Calculated properties

compound	space group	case	theory	remark	result	expt.
AlSrSi	Cmcm	-	HISS	-	density of states within about 0.2 eV of the Fermi energy 0.354 states/eV per atom	-
Zr<sub>6</sub>N<sub>2</sub>O	P-31m	-	GGA-PBEsol	-	density of states within about 0.2 eV of the Fermi energy 0.849 states/eV per atom; G<sub>H</sub> 68.70 GPa; E<sub>Hill</sub> 180.9 GPa; C<sub>11</sub> 316.5 GPa; C<sub>12</sub> 74.90 GPa; C<sub>13</sub> 95.50 GPa	-
In<sub>3</sub>AgRh<sub>2</sub>	P4/mmm	-	GGA-PBEsol	-	density of states within about 0.2 eV of the Fermi energy 0.433 states/eV per atom; G<sub>H</sub> 31.22 GPa; E<sub>Hill</sub> 86.58 GPa; C<sub>11</sub> 169.5 GPa; C<sub>12</sub> 104.5 GPa; C<sub>13</sub> 120.6 GPa	-
silver aluminum telluride (AgAlTe<sub>2</sub>)	R-3m	-	GGA-PBEsol	-	density of states within about 0.2 eV of the Fermi energy 0.376 states/eV per atom; Fermi-surface average of v<sub>F</sub> 5.542 10⁵ m/s; G<sub>H</sub> 25.94 GPa; E<sub>Hill</sub> 69.02 GPa; C<sub>11</sub> 108.6 GPa; C<sub>12</sub> 45.44 GPa	-
Ag<sub>2</sub>RuW	Cmcm	-	GGA-PBEsol	-	density of states within about 0.2 eV of the Fermi energy 0.579 states/eV per atom	-
MnCo2Sn	Fm-3m	-	HSE	-	density of states within about 0.2 eV of the Fermi energy 0.581 states/eV per atom; spin polarization around the Fermi energy -61.57 %; maximum site-projected spin moment 4.091 Bohr magnetons	ordered moment 4 μB (L2_1, for Mn)
In3GaN2As2	P3m1	-	rev-vdW-DF2	-	density of states within about 0.2 eV of the Fermi energy 0.094 states/eV per atom	-
CaGa2Si2	P-3m1	-	AM05	-	density of states within about 0.2 eV of the Fermi energy 0.206 states/eV per atom	-
AuPdCa<sub>2</sub>	Fm-3m	(110)-plane biaxial strain: +0.5%	GGA-PBEsol	-	density of states within about 0.2 eV of the Fermi energy 0.466 states/eV per atom; Fermi-surface average of v<sub>F</sub> 6.867 10⁵ m/s; strain energy 0.351 meV per atom; average in-plane normal stress (+ tensile, − compressive) 0.489 GPa	-
A15 Nb<sub>3</sub>Si	-	under uniaxial strain of -0.5% in the [110] direction	MS-PBEl	-	density of states within about 0.2 eV of the Fermi energy 1.293 states/eV per atom; strain energy 0.281 meV per atom; uniaxial stress (+ tensile, − compressive) -0.963 GPa	-
delta-SnAu	P6<sub>3</sub>/mmc	under uniaxial strain of +2% in the [1-100] direction	HSE	-	density of states within about 0.2 eV of the Fermi energy 0.317 states/eV per atom; Fermi-surface average of v<sub>F</sub> 11.51 10⁵ m/s; strain energy 0.284 meV per atom; uniaxial stress (+ tensile, − compressive) 0.547 GPa	-
Mg4SnSb	P4/mmm	-	GGA-PBEsol	doubtful	density of states within about 0.2 eV of the Fermi energy 0.385 states/eV per atom	-
CSi<sub>3</sub>	Pmn2<sub>1</sub>	-	r2SCAN+SOC	-	density of states within about 0.2 eV of the Fermi energy 0.079 states/eV per atom	-
InAuMg<sub>2</sub>	Fm-3m	-	r2SCAN-L	-	density of states within about 0.2 eV of the Fermi energy 0.321 states/eV per atom	-
In3Ga	I4/mmm	-	GGA-PBEsol	-	density of states within about 0.2 eV of the Fermi energy 0.435 states/eV per atom; intraband plasma frequency ω<sub>p</sub> (isotropic average) 10.24 eV; basal-plane Drude plasma energy ħω_p 10.26 eV; c-axis Drude plasma frequency 10.21 eV; directionally averaged resistivity–mean free path product 7.260 10⁻¹⁶ Ω m²; bulk resistivity × MFP, basal plane 7.282 10⁻¹⁶ Ω m²	-
B19 PtNb	-	under uniaxial strain of +1.6% in the [001] direction, other dimensions fixed	HSE	-	density of states within about 0.2 eV of the Fermi energy 0.637 states/eV per atom; Fermi-surface average of v<sub>F</sub> 4.871 10⁵ m/s; strain energy 5.289 meV per atom; uniaxial stress (+ tensile, − compressive) 6.227 GPa	-
CuPt	P4/nmm	-	HSE	doubtful: the k-mesh, or the interpolation on it, may be too coarse	density of states within about 0.2 eV of the Fermi energy 0.331 states/eV per atom; Fermi-surface average of v<sub>F</sub> 9.767 10⁵ m/s	-
Nb<sub>4</sub>C<sub>3</sub>	R3m	-	HSE	-	density of states within about 0.2 eV of the Fermi energy 0.224 states/eV per atom	-
Zn<sub>2</sub>Cu<sub>3</sub>Sb	P-3m1	-	r2SCAN+SOC	-	density of states within about 0.2 eV of the Fermi energy 0.303 states/eV per atom	-
BiSr<sub>2</sub>Cl<sub>2</sub>	I4/mmm	-	GGA-PBEsol	-	density of states within about 0.2 eV of the Fermi energy 0.219 states/eV per atom	-
PtNb<sub>2</sub>	I4/mcm	-	LDA	-	density of states within about 0.2 eV of the Fermi energy 0.967 states/eV per atom	-
SrPbFeNbO6	F-43m	-	GGA-PBEsol	not the ground state	density of states within about 0.2 eV of the Fermi energy 0.238 states/eV per atom; spin polarization around the Fermi energy 10.99 %; maximum site-projected spin moment 3.724 Bohr magnetons	-
SnInPt<sub>2</sub>	P4/mmm	in the unit cell of Rh<sub>2</sub>InSn	LDA	-	density of states within about 0.2 eV of the Fermi energy 0.314 states/eV per atom; Fermi-surface average of v<sub>F</sub> 8.937 10⁵ m/s	-
CaSrN<sub>4</sub>	C2	under uniaxial strain of +1% in the [010] direction	WC	-	density of states within about 0.2 eV of the Fermi energy 0.442 states/eV per atom; strain energy 0.248 meV per atom; uniaxial stress (+ tensile, − compressive) 0.508 GPa	-
AlB2-type TaB2	P6/mmm	+2.4% biaxial strain in the (10-10) plane, other dimensions held	GGA-PBEsol	-	density of states within about 0.2 eV of the Fermi energy 0.367 states/eV per atom; Fermi-surface average of v<sub>F</sub> 8.222 10⁵ m/s; strain energy 23.43 meV per atom; average in-plane normal stress (+ tensile, − compressive) 16.40 GPa	-
AuCuBa<sub>2</sub>	R3m	in the unit cell of Ba<sub>2</sub>CuZn	LDA	-	density of states within about 0.2 eV of the Fermi energy 0.628 states/eV per atom; Fermi-surface average of v<sub>F</sub> 3.763 10⁵ m/s	-
L12 Ni3Mn	Pm-3m	-	GGA-PBEsol	-	density of states within about 0.2 eV of the Fermi energy 1.141 states/eV per atom; spin polarization around the Fermi energy 12.26 %; maximum site-projected spin moment 3.060 Bohr magnetons	ordered moment 3.18 μB (powder, for Mn, ordered, W = 0.905, neutron diffraction)
IrNiSi4	R-3m	-	WC	-	density of states within about 0.2 eV of the Fermi energy 0.224 states/eV per atom	-
InLi<sub>2</sub>Pt	P4/mmm	-	mBEEF	-	density of states within about 0.2 eV of the Fermi energy 0.316 states/eV per atom; Fermi-surface average of v<sub>F</sub> 8.655 10⁵ m/s	-
Rh<sub>2</sub>IrHf	P4/mmm	-	vdW-DF3-opt2	doubtful: the average over energy may be far from the value at the Fermi level itself, and can even change the other way	density of states within about 0.2 eV of the Fermi energy 0.844 states/eV per atom	-
MoLaRa<sub>2</sub>O<sub>6</sub>	Fm-3m	(001)-plane biaxial strain: -0.5%	r²SCAN	-	density of states within about 0.2 eV of the Fermi energy 0.410 states/eV per atom; strain energy 0.731 meV per atom; average in-plane normal stress (+ tensile, − compressive) -1.460 GPa	-
VCo3Al2	P4/mmm	-	LDA (VWN)	-	density of states within about 0.2 eV of the Fermi energy 1.007 states/eV per atom; spin polarization around the Fermi energy 26.86 %; maximum site-projected spin moment 0.502 Bohr magnetons	-